{"formula": "fluorinated monoclinic HfO2(-111), with 18.3 F per nm²", "case": "one impact of a neutral 15 eV Ar atom, incident along the normal, on a line that passes 1.14 Å from F 1.0 Å above the top and 1.30 Å from Hf 0.5 Å below the top, slab at 0 K, depths below the host's highest atom, negative above it", "xc": "r2SCAN molecular dynamics", "remark": "the total energy wasn't well conserved; one trajectory, not a mean", "projectile KE after 82.1 fs [eV]": 1.16, "projectile KE after 127.1 fs [eV]": 2.24, "projectile KE after 145.1 fs [eV]": 2.41, "projectile KE after 163.1 fs [eV]": 2.48, "projectile KE after 199.1 fs [eV]": 2.50}
{"formula": "adsorbate-free W(100)", "case": "one impact of a neutral 15 eV He atom, normal incidence, impact parameters 1.87 Å to top-layer W and 0.60 Å to W at depth 1.5 Å, slab at 0 K, depth measured from the topmost host atom, positive inward", "xc": "r2SCAN molecular dynamics", "remark": "one trajectory, not a mean", "projectile KE after 0.5 fs [eV]": 14.85, "projectile KE after 2.9 fs [eV]": 14.67, "projectile KE after 5.4 fs [eV]": 14.24, "projectile KE after 7.9 fs [eV]": 13.34, "projectile KE after 10.5 fs [eV]": 11.71, "projectile KE after 13.4 fs [eV]": 8.23}
{"formula": "Br-passivated 2×1 Si(100) surface with each dimer atom capped by a single Br", "case": "one impact of a neutral 35 eV Ar atom, incident along the normal, aimed at a point 0.1 Å from the highest Si atom, on a line that passes 0.77 Å from Br 2.1 Å above the top and 0.10 Å from Si at the top, slab at 0 K, depths below the host's highest atom, negative above it", "xc": "r2SCAN molecular dynamics", "remark": "one trajectory, not a mean", "projectile KE after 32.4 fs [eV]": 12.43, "projectile KE after 41 fs [eV]": 8.85, "projectile KE after 69.5 fs [eV]": 4.74, "projectile KE after 82.8 fs [eV]": 4.78, "projectile KE after 95.6 fs [eV]": 4.79, "projectile KE after 122.6 fs [eV]": 4.81}
{"formula": "bare Pt(111)", "case": "one impact of a neutral 6.8 eV Xe atom, incident at 30° from the normal, on a line that passes 0.85 Å from Pt at the top and 1.93 Å from Pt at the top, slab at 0 K, depths below the host's highest atom, negative above it", "xc": "r2SCAN molecular dynamics", "remark": "one trajectory, not a mean", "projectile KE after 1.3 fs [eV]": 6.86, "projectile KE after 24 fs [eV]": 6.91, "projectile KE after 44.4 fs [eV]": 6.92, "projectile KE after 64.9 fs [eV]": 6.64, "projectile KE after 86.4 fs [eV]": 5.33, "projectile KE after 118.6 fs [eV]": 1.45}